orthorhombic GeCu2O4 (#70), -1% isotropic strain within the (110) plane
functional: r2SCAN
net moment: 0.0 μB per atom

Sr2Li2CoO2S2 (I4/mmm), +1.5% uniaxial strain along [001], other dimensions held
functional: PBEsol
net moment: 0.2 μB per atom

orthorhombic FePd (#70)
functional: PBEsol
net moment: 1.6 μB per atom
experimental value: FePd (disordered fcc, Fm-3m): saturation moment per atom = 1.5 μB (298 K, atomically disordered)

tetragonal Sm2SbO2 (#139)
functional: PBEsol
net moment: 2.0 μB per atom

rhombohedral LiFeF6 (#148), lattice fixed to that of LiOsF6
functional: DD-PBE0
net moment: 0.4 μB per atom

L10 PtMn
functional: r2SCAN
net moment: 0.0 μB per atom

orthorhombic BaEuIr2Ge6 (#38)
functional: HSE06
net moment: 0.7 μB per atom

rhombohedral VAu3 (#166)
functional: HSEsol
net moment: 0.8 μB per atom

monoclinic HfVI6 (#12), +1.5% isotropic strain within the (0001) plane
functional: HSE06+D3(BJ)
net moment: 0.0 μB per atom

cubic Ca2ScRuO6 (#225)
functional: r2SCAN+SOC
remark: not the ground state
net moment: 0.3 μB per atom

monoclinic CaMnSe2O8 (#12), lattice fixed to that of CaMnS2O8
functional: r2SCAN+rVV10
net moment: 0.4 μB per atom

cubic ReRhCoSi (#216)
functional: HISS
net moment: 1.2 μB per atom

hexagonal VZr2 (#191)
functional: r2SCAN
net moment: 0.4 μB per atom

NbNiCuIn (F-43m), on the lattice of HfNiCuIn
functional: LDA
net moment: 0.0 μB per atom

tetragonal LuMnNO (#123)
functional: r2SCAN+rVV10
remark: not the ground state
net moment: 1.2 μB per atom

Ca2MnO3 (Immm)
functional: r2SCAN+rVV10
net moment: 0.0 μB per atom

tetragonal K2MoF5 (#123)
functional: r2SCAN+SOC
remark: not the ground state
net moment: 0.4 μB per atom

rhombohedral CaVSb2 (#160)
functional: PBEsol
remark: doubtful: it relaxed to a cell whose proportions differ from the given one's by over 8%
net moment: 0.4 μB per atom

tetragonal TiAgCu (#107)
functional: PBEsol
net moment: 0.1 μB per atom

rhombohedral CsFeF6 (#166)
functional: r2SCAN+SOC
net moment: 0.4 μB per atom

monoclinic SrGdO4 (#8), lattice fixed to that of SrLaO4
functional: r2SCAN
remark: doubtful: the cells may be in different spin or electronic states, so their differences needn't come from the stated change
net moment: 1.0 μB per atom

hexagonal CePdSb (#194)
functional: HISS
net moment: 0.3 μB per atom
experimental value: CePdSb (phase not stated): saturation moment per atom = 0.4 μB

CuC4N2H4Cl2 (C2/m), at 6 GPa
functional: vdW-DF2
net moment: 0.1 μB per atom

tetragonal MnFeS2 (#115)
functional: rVV10+SOC
net moment: 0.3 μB per atom